{"formula": "Cu2TmDyO4", "sg": "P-3m1, No. 164", "xc": "r²SCAN", "in-plane electron effective mass m*_ab [m0]": 0.88, "effective electron mass in the c direction [m0]": 0.61}
{"formula": "Sc5HfGa6", "sg": "Immm", "xc": "r²SCAN", "hyperbolic bandwidth [eV]": 0.00, "average interband contribution to Im(ε) in the 800–2500 nm range": 31}